Computed values

Task: estimate the DFT-r2SCAN result for a film with its surfaces parallel to the (112̄0) planes of CTa₂ (t ≈ 8 Å, outermost Ta atoms replaced with Nb).
Answer: DOS near E_F (about ±0.2 eV) 0.557 states/eV per atom